GGA-PBEsol run on TiHfCN (110) surface [P4/mmm], t_film = 6.6 Å finished: surface energy σ = 1.8 J/m2
PET-OMat-S (machine-learned potential) run on HfFeNiSi2 (100) surface [I-4m2], t_film = 5.5 Å finished: surface energy σ = 2.3 J/m2
GGA-PBEsol run on Au3Sn2Bi (100) surface [P21/m], t_film = 14.4 Å finished: surface energy σ = 0.5 J/m2
r²SCAN run on Pd8AuIn2 [C2/m], (100) surface, 13.4 Å film finished: surface energy σ = 1.5 J/m2